DFT results

Formula & Symmetry & System & Theory & Result \\
\hline
tetragonal Po1 Si1 Zr1 & No. 129 & - & rev-vdW-DF2 & calculated band gap E$_{g}$ 0.00 eV \\
monoclinic RbLiMoO$_{4}$ (lithium rubidium molybdate) & No. 9 & - & r2SCAN & density 3.25 g/cm3; energy above the convex hull of competing phases -13 meV/atom; cohesive energy 5.07 eV/atom \\
orthorhombic Ca1 Cd2 O3 & No. 71 & temperature: 900, carriers: holes, doping: 19 & AMSET, without screening, in r2SCAN with spin-orbit coupling & hole mobility at 900 K (AMSET) 1 cm²/Vs; AMSET-predicted Seebeck coefficient α at n$_{h}$ = 10¹⁹ cm⁻³ and T = 900 K 643 μV/K; peak thermoelectric power factor (PF) for holes calculated with AMSET at 900 K 11.8 μW/(cm K²) \\
orthorhombic Ba2 N3 V1 & No. 64 & - & the Bethe-Salpeter equation (on r2SCAN's bands) & lowest singlet exciton binding energy from the Bethe–Salpeter equation 0.275 eV; E(S$_{1}$) − E(T$_{1}$) 35.9 meV; lowest bright exciton oscillator strength for optimally polarised light 3.133 per nm³; total oscillator strength of the lowest bright exciton 1.04 per nm³; energy of the first non-dark singlet exciton relative to the lowest singlet 218 meV; energy offset ΔE of the lowest optically bright exciton from the lowest singlet state 218 meV \\